Computed values

DFT (r2SCAN) run on Li4(OH)3Cl in P21/m finished: electron effective mass in a direction tilted 4 degrees from the a axis = 0.55 mₑ, electron effective mass along a direction 4° from the reciprocal axis c* = 0.66 mₑ, electron mass parallel to the b-axis = 0.66 mₑ